First-principles data

gaseous Pt(CH3O)2F4 by PBE0-D3(BJ)//ωB97X-D3(BJ) (remark: the singlet is spin-contaminated, so the true gap may be twice this; strong spin-orbit coupling is left out) -> energy of the singlet state with respect to the triplet state 1.7 kJ mol⁻¹